Simulation summary

## C14 Laves phase CsNa2 in P63/mmc, r2SCAN structure
r2SCAN + Boltzmann transport with a constant relaxation time results
remark: this method missed its lab check on Hall coefficients for a constant mean free path
ordinary RH (B ∥ a, B → 0, 295 K): -7.94 ×10⁻¹⁰ m³/C
RH (ordinary, B → 0, B ∥ c, T = 295 K, negative if electron-like): 1.67 ×10⁻¹⁰ m³/C
ordinary ⟨RH⟩ (295 K, B → 0, orientation average): -4.74 ×10⁻¹⁰ m³/C